compound	case	functional	result
alpha-Al$_{2}$O$_{3}$	F–Zr complex ($\mathrm{F_{O}}$–$\mathrm{Zr_{Al}}$), charge -1, spin 1/2, about C1 symmetry, nucleus: Al with 1 F at 1.73 Å and 5 O at 1.88 to 1.98 Å, 3.1 Å from the atom with the most spin	HSE06	²⁷Al nuclear quadrupole coupling constant (NQCC) -7.40 MHz; η$_{Q}$ 0.29; N↑ − N↓ in the atom's Voronoi cell 0.039 electrons; integrated s spin density inside the atomic PAW sphere 0.002 electrons; N$_{p}$↑ − N$_{p}$↓ in the atom's PAW sphere 0.005 electrons; d-projected spin magnetization within the atom's PAW sphere 0.005 electrons
wurtzite AlN	O–Ti complex ($\mathrm{O_{N}}$–$\mathrm{Ti_{Al}}$), charge 0, spin 1, about Cs symmetry, nucleus: Al with 4 N at 1.85 to 1.92 Å, 2.98 Å from the atom with the most spin, mean of 2 alike	DD-PBE0 on HSE06 geometries	²⁷Al nuclear quadrupole coupling constant (NQCC) 1.94 MHz; N↑ − N↓ in the atom's Voronoi cell 0.013 electrons